{"formula": "hydrogen interstitial (H_i) in amorphous Ga-Zn oxide with Ga:Zn = 1:2", "case": "Fermi level at the conduction band minimum, against ½H2", "xc": "hybrid DFT (HSE06)", "remark": "a learned potential made the glass; the activation energy is too high, to judge by measurements", "σ over samples of min E_f + E_m (long-range), charge +1 [eV]": 0.11}
{"formula": "H interstitial in 10:1:1 (In:Ga:Zn) amorphous In-Ga-Zn oxide", "case": "Fermi level at the conduction band minimum, against ½H2", "xc": "HSE06 (relaxed in HSE06)", "remark": "a learned potential made the glass; the activation energy is too high, to judge by measurements", "σ over samples of min E_f + E_m (long-range), charge +1 [eV]": 0.08}